DFT results

transition-state theory on optB88-vdW//r2SCAN+rVV10 (no better than guessing on published processes) run on clean copper (111) versus OH-terminated amorphous TiO₂ (4.1 OH/nm²), initial uptake of methoxo(methyl)bis(methylcyclopentadienyl)hafnium with no inhibitor, 10 Pa precursor partial pressure (remark: r2SCAN+rVV10 missed its lab check on sticking probabilities; first steps on ideal surfaces, not a film's selectivity; one patch of a glass that a learned potential made; the limits are for a further step that takes 1 s or no time; this approach missed its lab check on selectivity; uptake on Cu(111) may be too high) finished: lower bound on log10(r_uptake on Cu(111) / r_uptake on TiO₂) at 150 °C = -10.3, lower bound on log10(r_uptake on Cu(111) / r_uptake on TiO₂) at 250 °C = -9.7, lower bound on log10(r_uptake on Cu(111) / r_uptake on TiO₂) at 350 °C = -9.3, upper bound for the uptake rate on Cu(111) relative to that on TiO₂, as log10, at 150 °C = -2.1, upper bound for the uptake rate on Cu(111) relative to that on TiO₂, as log10, at 250 °C = -3.1, upper bound for the uptake rate on Cu(111) relative to that on TiO₂, as log10, at 350 °C = -3.7